* NaNbO3 with the perovskite structure, stress-free, space group R3c, pseudocubic axes a ≤ b ≤ c: PBEsol (remark: not checked against measurements; functionals give different space groups) average cation–anion–cation bond angle between linked octahedra 157.1 °, maximum deviation of the cell angles from 90° 0.7 °
* CaTiO3-based perovskite alloy with 2 La on the Ca sublattice and 2 Ga on the Ti sublattice per 8 formula units, one quasi-random cell, stress-free, space group Pm, pseudocubic axes a ≤ b ≤ c: LDA (remark: not checked against measurements; the perovskite cell's tilts and polarity may come from its cation order) average cation–anion–cation bond angle between linked octahedra 154.6 °, maximum deviation of the cell angles from 90° 0.6 °
* Sr3Hf2O7 (Ruddlesden-Popper), stress-free, space group Cmc21, the ideal Ruddlesden-Popper cell's axes a ≤ b: LDA (remark: not checked against measurements) average cation–anion–cation bond angle between linked octahedra 157.3 °
* Sr3Zr2O7 (Ruddlesden-Popper), stress-free, space group Cmc21, the ideal Ruddlesden-Popper cell's axes a ≤ b: PBEsol (remark: not checked against measurements) average cation–anion–cation bond angle between linked octahedra 156.6 °, maximum deviation of the cell angles from 90° 0.1 °
* CaTiO3-based perovskite alloy with 2 La on the Ca sublattice and 2 Sc on the Ti sublattice per 8 formula units, one quasi-random cell, stress-free, space group P1, pseudocubic axes a ≤ b ≤ c: PBEsol (remark: not checked against measurements; the perovskite cell's tilts and polarity may come from its cation order) average cation–anion–cation bond angle between linked octahedra 152.4 °, maximum deviation of the cell angles from 90° 0.9 °
* Ca3Hf2O7 (Ruddlesden-Popper), stress-free, space group Cmc21, the ideal Ruddlesden-Popper cell's axes a ≤ b: LDA (remark: not checked against measurements) average cation–anion–cation bond angle between linked octahedra 145.8 °, maximum deviation of the cell angles from 90° 1.8 °
* Ca-doped SrTiO3 perovskite (4 Ca replacing Sr per 8 f.u.), one quasi-random cell, (001) film at -1% biaxial strain, space group Pm, pseudocubic axes a ≤ b: r²SCAN+rVV10 (remark: not checked against measurements; the perovskite cell's tilts and polarity may come from its cation order; for one orientation of the dopants) average cation–anion–cation bond angle between linked octahedra 161.2 °
* Ba3Zr2O7 (Ruddlesden-Popper), stress-free, space group I4/mmm, the ideal Ruddlesden-Popper cell's axes a ≤ b: r²SCAN+rVV10 (remark: not checked against measurements; functionals give different space groups) average cation–anion–cation bond angle between linked octahedra 178.9 °
* PbHfO3 with the perovskite structure, stress-free, space group R3c, pseudocubic axes a ≤ b ≤ c: r²SCAN+rVV10 (remark: not checked against measurements) average cation–anion–cation bond angle between linked octahedra 162.3 °, maximum deviation of the cell angles from 90° 0.2 °
* CaTiO3-based perovskite alloy with 4 La on the Ca sublattice and 4 Ga on the Ti sublattice per 8 formula units, one quasi-random cell, stress-free, space group P1, pseudocubic axes a ≤ b ≤ c: PBEsol (remark: not checked against measurements; the perovskite cell's tilts and polarity may come from its cation order) average cation–anion–cation bond angle between linked octahedra 156.0 °, maximum deviation of the cell angles from 90° 0.5 °
* YScO3 with the perovskite structure, stress-free, space group Pnma, pseudocubic axes a ≤ b ≤ c: PBEsol (remark: not checked against measurements) average cation–anion–cation bond angle between linked octahedra 139.5 °, maximum deviation of the cell angles from 90° 3.0 °
* CaTiO3 with the perovskite structure, stress-free, space group Pnma, pseudocubic axes a ≤ b ≤ c: r²SCAN+rVV10 (remark: not checked against measurements) average cation–anion–cation bond angle between linked octahedra 154.3 °, maximum deviation of the cell angles from 90° 0.9 °
* BiScO3 with the perovskite structure, stress-free, space group R3c, pseudocubic axes a ≤ b ≤ c: r²SCAN+rVV10 (remark: not checked against measurements) average cation–anion–cation bond angle between linked octahedra 149.1 °, maximum deviation of the cell angles from 90° 0.6 °
* Ca-doped SrTiO3 perovskite (2 Ca replacing Sr per 8 f.u.), one quasi-random cell, stress-free, space group Pmm2, pseudocubic axes a ≤ b ≤ c: PBEsol (remark: not checked against measurements; the perovskite cell's tilts and polarity may come from its cation order) average cation–anion–cation bond angle between linked octahedra 164.3 °
* perovskite SrTiO3 with 3 Ca for Sr in 8 formula units, one quasi-random cell, stress-free, space group Pm, pseudocubic axes a ≤ b ≤ c: r²SCAN+rVV10 (remark: not checked against measurements; the perovskite cell's tilts and polarity may come from its cation order) average cation–anion–cation bond angle between linked octahedra 163.5 °
* NdLuO3 with the perovskite structure, stress-free, space group Pnma, pseudocubic axes a ≤ b ≤ c: r²SCAN+rVV10 (remark: not checked against measurements) average cation–anion–cation bond angle between linked octahedra 140.6 °, maximum deviation of the cell angles from 90° 2.5 °